HSE06-D3(BJ)//r2SCAN+rVV10 gives the reaction Zr* + F* + HCOOH(g) → Zr(HCOO)* + HF(g) at a top Zr atom (originally bonded to 6 F) on (100) face of β-ZrF4 (cell area 1.54 nm²) (remark: not checked against measurements) an energy change on ligand uptake of -0.47 eV. PBEsol predicts that pseudomorphic V on Mo(100) (remark: the same calculation in r2SCAN+rVV10 missed its lab check on wetting) has a formation energy per atom of monolayer 1 relative to the unstrained bulk metal (negative = wetting) of -0.44 eV, a ΔE per atom for adding monolayer 2 from unstrained bulk metal of 0.00 eV, a ΔE per atom for adding monolayer 3 from unstrained bulk metal of -0.17 eV, a Δγ for the first monolayer, bulk-metal reference of -0.72 J/m2 and a burial energy per atom of the first monolayer, below the substrate's top layer of 0.23 eV. ωB97M-V//r2SCAN+rVV10 gives the reaction B2H6(g) → BH3* + BH3(g) (dissociative adsorption; one BH3 stays on the C atom) at the two atoms of one dimer (bare Si and bare C) on Si(001)-(2×1) with all other surface sites capped by H (surface supercell of 2.36 nm²) (remark: not checked against measurements; other bonds change too) a reaction energy with both reactants and products at infinite separation of -0.76 eV. r2SCAN+rVV10//rev-vdW-DF2 gives CH2C(CH)N adsorbate on CoSi2(111), Si-terminated (remark: the same calculation in rev-vdW-DF2 missed its lab check) a reaction energy to form it from the gases CH4, NH3 and H2 of 3.82 eV. r2SCAN on HSE06 geometries gives substitutional S on the O site (SO) in Ga1 In1 O4 Zn1 in P2/m, no. 10 (Ga and Zn ordered in rows, charge +3, spin 1/2, on the O site with 3 In and 1 Zn at a mean 2.12 Å, about C1 symmetry, nucleus: Ga with 5 O at 1.86 to 2.15 Å, 4.13 Å from the atom with the most spin) (remark: this charge is never the stable one) a ⁶⁹Ga quadrupole coupling constant of 9.16 MHz and a Voronoi spin population of the atom of 0.000 electrons. r²SCAN gives Al-terminated D022 Al3V(001) with a flat, clean surface (primitive surface cell) a surface interlayer relaxation Δd12/d0 (negative for contraction) of -2.3 %. rev-vdW-DF2//r2SCAN+rVV10 gives bis(ethylcyclopentadienyl)ruthenium adsorbed on a full inhibitor layer of 1,3-dimethylimidazol-2-ylidene (bound by IMe + H* → C5H9N2*; 0.7 per nm²) on amorphous SiO2 with 4.1 OH per nm² (1.45 nm² cell) (remark: not checked against measurements; one patch of a glass that a learned potential made; the slab has a lower form) an adsorption energy of the intact molecule, negative when bound of -0.89 eV. transition-state theory with Eckart tunneling on ωB97M-V//ωB97X-D3(BJ) gives the abstraction reaction CuCl(g) + CH3(g) → Cu(g) + CH3Cl(g) (remark: not checked against measurements; the pair may be trapped as a complex) a base-10 logarithm of the limiting high-pressure rate constant k∞ in cm³ molecule⁻¹ s⁻¹ at 100 °C of -21.1, a base-10 logarithm of the limiting high-pressure rate constant k∞ in cm³ molecule⁻¹ s⁻¹ at 200 °C of -19.3, a base-10 logarithm of the limiting high-pressure rate constant k∞ in cm³ molecule⁻¹ s⁻¹ at 300 °C of -18.2 and a base-10 logarithm of the limiting high-pressure rate constant k∞ in cm³ molecule⁻¹ s⁻¹ at 400 °C of -17.3. optB88-vdW//rev-vdW-DF2 gives O2* → 2 O* on Cl-precovered Rh(111) (4.0 Cl/nm²) (A = 1.01 nm²) (remark: not checked against measurements) a reaction energy at infinite separation of the adsorbed species of -2.21 eV. r2SCAN with a full core hole predicts that an O atom (neighbours Ga at 1.83 Å (which has 4 O), Ga at 1.90 Å (4 O), Zn at 2.08 Å (4 O); 2.48 Å from the defect) at an O vacancy (charge +2; the missing O was bonded to 1 In, 2 Ga and 1 Zn; nearest metals Ga at 2.4 Å, Zn at 2.5 Å, In at 2.5 Å, Ga at 2.8 Å and Ga at 3.6 Å) in amorphous phase of In-Ga-Zn-O with 1:2:1 cation stoichiometry (1 eV smearing, energy calibration from the experimental ZnO peak position) (remark: such values missed their lab check; a learned potential made the glass) has an O K-edge XANES onset energy at σ = 0.25 Mb of 532.55 eV, a spectral centroid Ec of the oxygen K-edge absorption in the range 528 to 548 eV of 538.31 eV, an O K-edge XANES peak energy (peak 1 of 2) of 534.2 eV and an O K-edge absorption peak energy (2nd of 2 peaks) of 545.0 eV. BEEF-vdW on rescaled rev-vdW-DF2 geometries gives one oxygen atom incorporated on the nickel sublattice of NiAl at 4.2 Å below the Al/Ni-terminated (110) face (structural relaxation displaces oxygen from the site) (remark: the same calculation in rev-vdW-DF2 missed its lab check on pure metals) a formation energy of substitutional O from gaseous H2O, yielding H2 gas and ferromagnetic bulk Ni of 1.48 eV. HSE06 at r2SCAN's lattice predicts that substitutional C on the O site paired with H in an interstitial position (C_O–H_i) in monoclinic HfO2 (charge +3, at a 3-fold site of O, C1 symmetry, local vibrational mode: the 2nd highest of 5, a bend or wag of H across its bond to C) has a harmonic wavenumber ν̃ of 1314 cm^-1. rev-vdW-DF2 gives atomic Si adsorbed on Mo(110) precovered with 6.2 Br per nm² (1.12 nm² cell) a shortest Si–Mo bond length between adsorbate and surface of 2.48 angstrom. r2SCAN-D4/SMD//B3LYP-D4 gives H2SO4-mediated Al–O bond scission in the Al2O3 model cluster Al(OH)2(H2O)-OAl(OH)2(H2O) in water (3 extra explicit H2O, [preassociated etchant] = 1 M, via initial coordination of the entering group to the metal) (remark: this method missed its lab check; in ωB97M-V/SMD it lies below a neighboring minimum, so is no barrier from that side; includes the metal's uptake of water; the metal may hold too few waters; forms with a further bridge, which can be much lower, were left out) a free energy of the Al–O bond-forming transition state TS1 relative to the isolated reactants at 25 °C of -46.9 kJ/mol. rev-vdW-DF2 gives TiCl4 adsorbed on the bare (0001) facet of Co (molecular adsorbate, areal density 1.19 nm⁻²) a shortest bond from adsorbate Ti to surface Co of 2.09 angstrom. RPBE//r2SCAN+rVV10 gives the reaction Al* + 3 F* + 3 HCl(g) → Al vacancy + AlCl3(g) + 3 HF(g) at a top Al atom (originally bonded to 3 O and 3 F) on fluorine-passivated α-Al2O3(0001) with 15.3 fluorine atoms per nm² (cell area 1.37 nm²) (remark: r2SCAN+rVV10 missed its lab check on which materials etch) an overall reaction energy, normalized per atom removed of 3.07 eV.